Simulation summary

crystal & system & method & remark & Ga 2p core-level binding energy shift relative to the Ga average in the defect-free film [eV] \\
\hline
non-crystalline InGaZnO$_4$ & Ga atom (with a share of the trapped electrons; neighbours O at 1.96, 2.05 and 2.11 Å; nearest metal Zn at 2.54 Å; 3.35 Å from the defect) at an O vacancy (charge 0; the missing O was bonded to 2 Ga and 1 Zn; nearest metals Ga at 1.1 Å, Zn at 2.1 Å, Ga at 2.8 Å, Ga at 3.0 Å and Ga at 3.2 Å) & HSE06 ΔSCF on r2SCAN geometries & not checked against measurements; a learned potential made the glass & -0.38 \\